First-principles data

| formula | space group | case | method | remark | highest stable charge state [e] |
|---|---|---|---|---|---|
| B-Ta2O5 | C2/c | Ti on Ta's site | r2SCAN with HSE06 band edges | this method missed its lab check | 1 |